Calculations on gaseous RhOI2⁻ (anion of: diiodooxorhodium) with ωB97M-V//ωB97X-D3(BJ) yield a ground-state spin multiplicity of 3.
Calculations on gaseous FeCl2⁺ (cation of: iron dichloride) with ωB97M-V//ωB97X-D3(BJ) yield a ground-state spin multiplicity of 6.
With ωB97M-V//ωB97X-D3(BJ), we obtain for gaseous IrH2F⁺ (cation of: fluorodihydridoiridium) a ground-state spin multiplicity of 2.
Calculations on gaseous GaMe(AsH3) (name: (arsine)(methyl)gallium) with ωB97M-V//ωB97X-D3(BJ) yield a ground-state spin multiplicity of 1.
With ωB97M-V//ωB97X-D3(BJ), we obtain for gaseous Ni(OH)(Me-amd)⁻ (anion of: (N,N'-dimethylacetamidinato)(hydroxo)nickel) a ground-state spin multiplicity of 2.
Calculations on gaseous GaMe(OEt)⁻ (anion of: ethoxo(methyl)gallium) with ωB97M-V//ωB97X-D3(BJ) yield a ground-state spin multiplicity of 1.
Calculations on gaseous Hf(OEt)2⁻ (anion of: diethoxohafnium) with ωB97M-V//ωB97X-D3(BJ) yield a ground-state spin multiplicity of 2.
With ωB97M-V//ωB97X-D3(BJ), we obtain for gaseous TaCl⁻ (anion of: tantalum monochloride) a ground-state spin multiplicity of 4.
Calculations on gaseous Rh(thd)⁺ (cation of: (2,2,6,6-tetramethyl-3,5-heptanedionato)rhodium) with ωB97M-V//ωB97X-D3(BJ) yield a ground-state spin multiplicity of 2.
With ωB97M-V//ωB97X-D3(BJ), we obtain for gaseous BF(NH3) (name: amminefluoroboron) a ground-state spin multiplicity of 1.
With ωB97M-V//ωB97X-D3(BJ), we obtain for gaseous GeCl3 a ground-state spin multiplicity of 2.
With ωB97M-V//ωB97X-D3(BJ), we obtain for gaseous IrBr3⁻ (anion of: iridium tribromide) (remark: a ground state's spin is unsure) a ground-state spin multiplicity of 2.
With ωB97M-V//ωB97X-D3(BJ), we obtain for gaseous MoH4⁻ (anion of: molybdenum tetrahydride) a ground-state spin multiplicity of 4.
Calculations on gaseous Mo(NtBu)Me⁻ (anion of: (tert-butylimido)(methyl)molybdenum) with ωB97M-V//ωB97X-D3(BJ) yield a ground-state spin multiplicity of 3.
Calculations on gaseous WSF3⁻ (anion of: trifluorosulfidotungsten) with ωB97M-V//ωB97X-D3(BJ) yield a ground-state spin multiplicity of 1.
Calculations on gaseous MoCl2(NCMe)2 (name: bis(acetonitrile)dichloromolybdenum) with ωB97M-V//ωB97X-D3(BJ) yield a ground-state spin multiplicity of 5.
With ωB97M-V//ωB97X-D3(BJ), we obtain for gaseous Mo(NtBu)(OH)⁻ (anion of: (tert-butylimido)(hydroxo)molybdenum) a ground-state spin multiplicity of 3.
With ωB97M-V//ωB97X-D3(BJ), we obtain for gaseous Ga(OSiH3) (name: (siloxo)gallium) a ground-state spin multiplicity of 1.
With ωB97M-V//ωB97X-D3(BJ), we obtain for gaseous TaO(OH) (name: hydroxooxotantalum) (remark: spin-contaminated) a ground-state spin multiplicity of 1.
Calculations on gaseous InHF⁺ (cation of: fluorohydridoindium) with ωB97M-V//ωB97X-D3(BJ) yield a ground-state spin multiplicity of 1.
With ωB97M-V//ωB97X-D3(BJ), we obtain for gaseous RhH⁻ (anion of: rhodium monohydride) a ground-state spin multiplicity of 2.
With ωB97M-V//ωB97X-D3(BJ), we obtain for gaseous MoCl2(CO)⁻ (anion of: carbonyldichloromolybdenum) a ground-state spin multiplicity of 4.
Calculations on gaseous Mo(CO)4(OH2)⁻ (anion of: aquatetracarbonylmolybdenum) with ωB97M-V//ωB97X-D3(BJ) yield a ground-state spin multiplicity of 2.
Calculations on gaseous Ru(CO)3⁺ (cation of: tricarbonylruthenium) with ωB97M-V//ωB97X-D3(BJ) yield a ground-state spin multiplicity of 2.